First-principles data

Compound; Symmetry; Theory; Room-temperature resistivity [μΩ-cm]
HfPdGe; P-62m; PBEsol; 144